First-principles data

* (101)-oriented alpha-cristobalite SiO$_{2}$ with 4.9 Q3 Si-OH surface sites per nm², band of the O-H stretch of hydrogen-bonded OH bonded to Si (one mode per cell) at the reacting site after the step O-HfCl3* + H2O2 → O-HfCl2(OOH)* + HCl (earlier: HfCl4 binds at O-H and loses Cl as HCl), 1.6 nm² cell: DFT-PBEsol (remark: not checked against measurements; the product may have lower forms) infrared intensity per cell for polarization perpendicular to the surface 340 km/mol
* gas-phase formation of SiClI$_{2}$CH$_{3}$ and CH$_{4}$ from SiClI(CH$_{3}$)$_{2}$ and HI by protonolysis: transition-state theory with Eckart tunneling on CCSD(T)//ωB97X-D3(BJ) (remark: the same calculation in ωB97M-V missed its lab check on rates; its basis overbinds saddles with such heavy atoms, so the barrier is probably too low) log₁₀ of the rate coefficient in cm³ molecule⁻¹ s⁻¹ at 100 °C in the high-pressure limit -40.9, log₁₀ of the rate coefficient in cm³ molecule⁻¹ s⁻¹ at 200 °C in the high-pressure limit -35.2, log₁₀ of the rate coefficient in cm³ molecule⁻¹ s⁻¹ at 300 °C in the high-pressure limit -31.4, log₁₀ of the rate coefficient in cm³ molecule⁻¹ s⁻¹ at 400 °C in the high-pressure limit -28.8
* lone Os ad-atom on Ir(111): r2SCAN+rVV10 (remark: functionals disagree on its spin) distance to the closest Ir atom at the transition state for the easiest surface hop 2.37 Å, vertical distance above the clean surface's outermost atom at the saddle of the minimum-barrier hop 1.88 Å, q$_{Bader}$(TS), lowest-barrier hop 0.20 e, absolute value of the Hirshfeld-projected spin moment on the adatom, easiest-hop TS 2.31 Bohr magnetons
* adsorbed CH$_{3}$NC(CH$_{3}$)NCH$_{2}$ on Co/Si-terminated CoSi$_{2}$(110): detailed balance with unit sticking on r2SCAN+rVV10//rev-vdW-DF2 (remark: the same calculation in rev-vdW-DF2 missed its lab check on binding energies) log10(k$_{des}$/s⁻¹) at 200 °C -19.3, log10(k$_{des}$/s⁻¹) at 300 °C -12.5, log10(k$_{des}$/s⁻¹) at 400 °C -7.8
* reaction Hf(MeCp)2(NH)* → Hf(MeCp)(NH)* + (MeCp)* on Hf/N-terminated HfN(100): rev-vdW-DF2 (remark: this method missed its lab check; an adsorbate's ring lies on the surface, and has nearly left its metal) forward activation barrier from the adsorbed reactant 0.24 eV
* Pt(111) slab carrying adsorbed Pt(cyclo[CCHCHCHCH]): rev-vdW-DF2 (remark: an adsorbate's ring lies on the surface, and has nearly left its metal) shortest adsorbate-surface Pt-Pt bond length 2.58 Å, minimum adsorbate–surface C–Pt distance 2.13 Å, length of the Pt–C bond in the adsorbed state 1.93 Å, largest C-C bond length inside the adsorbate 1.51 Å
* HfSiO4 (I41/amd), P on Si's site next to Y on Hf's site, charge -2, atom: P with 3 O at 1.57 to 1.59 Å and 1 Si at 2.30 Å, part of the defect: PBEsol ΔSCF on r2SCAN geometries (remark: such values missed their lab check, which had only other elements) P 2p core-level binding energy shift relative to substitutional P on the Si site in charge state +1 -2.95 eV
* CH$_{3}$N(CH$_{3}$)CH$_{2}$CH$_{2}$N adsorbate on Ni$_{2}$Al$_{3}$(10-11), Al-terminated: RPBE//rev-vdW-DF2 (remark: the same calculation in rev-vdW-DF2 missed its lab check) formation energy (gas-phase references: CH$_{4}$, NH$_{3}$, H$_{2}$) 3.95 eV
* W (Im-3m), random substitution of tungsten by hafnium, 12.0 per 100 lattice sites: DFT-PBEsol typical spacing from one hafnium atom to the closest other hafnium atom 2.98 Å, typical distance d(Hf–W) to the closest W atom 2.75 Å, typical spacing from one tungsten atom to the closest other tungsten atom 2.70 Å
* a-InGaZnO (In:Ga:Zn = 1:1:4), O atom (bonded to 1 In, 1 Ga and 1 Zn; 3.12 Å from the defect) at interstitial H (charge -1; as H on metal; nearest metals Zn at 1.6 Å, Zn at 1.7 Å, Ga at 3.0 Å, Ga at 3.1 Å and Zn at 3.6 Å): HSE06 on r2SCAN geometries (remark: such values missed their lab check; a learned potential made the glass; usually not the lowest form at this charge) ¹⁷O NMR quadrupolar coupling parameter C_Q 5.45 MHz
* wurtzite AlN (P6$_{3}$mc), complex formed by substitutional Ge on the Al site and substitutional Mg on the Al site, charge +1, spin 1/2, about Cs symmetry, nucleus: Al with 4 N at 1.89 Å, 2.86 Å from the atom with the most spin: hybrid DFT (HSE06) ²⁷Al quadrupolar coupling constant 1.05 MHz, EFG asymmetry parameter η 0.08, Voronoi spin population of the atom -0.005 electrons, s-projected spin magnetization within the atom's PAW sphere 0.001 electrons, local p-channel spin population (PAW-sphere projection) -0.002 electrons, N$_{d}$↑ − N$_{d}$↓ in the atom's PAW sphere -0.001 electrons
* zincblende SiC, N at an interstitial site, charge +1, 2 unpaired electrons: r2SCAN + T-matrix (remark: not checked against measurements; the defect's scattering is probably a little low; a charged defect's resonance can depend on the cell's size; leaves out scattering by the defect's spin or reorientation) lowest resonance frequency of phonon scattering from scattering phase shifts, sharp and broad resonances alike 6.8 THz
* Ru substituting for Si at the (101) twin boundary in MnP-type NiSi, 0.99 solute atoms per nm²: r2SCAN + Landauer transport (remark: this method missed its lab check on pure metals' clean boundaries; a lower structure may exist; may not be converged) segregation-induced change in GB specific resistance 0.74 fΩ m², resistance-area product 2.42 fΩ m², average electron reflection coefficient 60.1 %, Landauer conductance per unit area 0.2486 ×10¹⁵ S/m²
* Co(0001) with 1.2 F per nm² on its terrace, etch step *Co + *F → CoF(g) (the Co is an adatom, and takes F from the terrace), 0.84 nm² cell: RPBE//r2SCAN+rVV10 (remark: not checked against measurements; the open-shell product is less sure) ΔE$_{rxn}$ (to separated products) 2.62 eV, E$_{des}$(product) 2.77 eV
* a-InGaZnO (In:Ga:Zn = 5:1:6), O atom (bonded to 2 In, 1 Ga and 1 Zn; 2.54 Å from the defect) at an O vacancy holding one H (charge +1; as H on metal; the missing O was bonded to 3 In and 1 Ga; nearest metals Ga at 1.7 Å, In at 2.4 Å, In at 2.4 Å, In at 2.8 Å and Zn at 3.5 Å): HSE06 on r2SCAN geometries (remark: such values missed their lab check; a learned potential made the glass) ¹⁷O NMR quadrupolar coupling parameter C_Q 3.11 MHz
* GaN/SiO$_{2}$ heterostructure formed on the polar surfaces of GaN, N atom (bonded to 1 Si at 1.76 Å and 3 Ga at 1.98 to 2.04 Å; bonded to the added Si; 1.4 Å into the GaN from the interface at the Ga face (0001) of GaN) at a Ga dangling bond (backed by three N) with Si in place of the Ga (charge +1; spin moment 1 μB; 0.9 Å into the GaN from the interface at the Ga face (0001) of GaN) in a stack: hybrid DFT (HSE06) (remark: one small model of the interface) ground-state IAO charge of N -0.90 e
* Os$_{2}$Al$_{3}$ (I4/mmm), unsupported (110) film with a thickness of 0.22 nm, made, 1 atomic layer: PBEsol on rescaled r2SCAN geometries (remark: this method missed its lab check on elements' work functions) work function Φ 4.94 eV
* CaF$_{2}$(111), reaction Ca* + 2 F* + 2 pyridine(g) → Ca vacancy + CaF2(py)2(g) (py = pyridine) at a top Ca atom (originally bonded to 7 F), 1.52 nm² cell: ωB97M-V//r2SCAN+rVV10 (remark: not checked against measurements) ΔE$_{overall}$ per atom removed 4.59 eV
* fcc Rh Σ9 (114)[1-10] symmetrical tilt grain boundary containing Mo, 0.82 solute atoms per nm²: RPBE (remark: the same calculation in r2SCAN missed its lab check) lowest segregation energy E$_{seg}$,min with respect to the most stable solute site in bulk Rh (negative if bound) -0.17 eV
* first intermediate in the aqueous cleavage of the Si-Sb bond of SiF3-SbH2 (a cluster model of antimony-doped silicon) by water, 3 further explicit waters, in pure water, associative path; at this point: adduct: ωB97M-V/SMD//B3LYP-D4 Si-Sb WBO (bond to leaving group) 0.89, IAO atomic charge at the Si centre 1.64 e, charge of the departing Sb atom in the intrinsic atomic orbital basis 0.10 e, WBI of the newly formed Si–O bond 0.66
* O* on Ru(0001) precovered with 1.3 hfac/nm², 1.59 nm² cell, hfac: hexafluoroacetylacetonate: rev-vdW-DF2 minimum adsorbate–surface O–Ru distance 1.99 Å
* the gas-phase abstraction Ru(cymene)(tmm) + F → Ru(cyclo[C(C(CH3)2)CHCHC(CH3)CHCH])(tmm) + HF, cymene: p-cymene, tmm: trimethylenemethane: ωB97X-D3(BJ) Hirshfeld charge of Ru in the first product 0.34 e, length of the newly formed F–H bond in the second product 0.93 Å, BO_Mayer(F–H) of the new bond in product 2 0.97, Hirshfeld (stockholder) charge on the second product's F atom -0.22 e
* a single Al adatom at an A step (with a square microfacet) of Au(111): transition-state theory on PBEsol with r2SCAN+rVV10's prefactor (remark: the same calculation in r2SCAN+rVV10 missed its lab check on barriers; the adatom is metastable, as it's lower once it enters or rearranges the surface) downhill hop rate across the step edge, per path, 25 °C 1.9e+09 s⁻¹, downhill hop rate across the step edge, per path, 100 °C 8.7e+09 s⁻¹, downhill hop rate across the step edge, per path, 250 °C 4.8e+10 s⁻¹, downhill hop rate across the step edge, per path, 400 °C 1.3e+11 s⁻¹
* wurtzite ZnO:Ga with 12.5% cation-site substitution and 6.25% of cation sites vacant for charge compensation, stress-free, one quasi-random Zn39Ga6O48 cell: DFT-PBEsol lattice constant a 3.234 Å, lattice parameter c 5.182 Å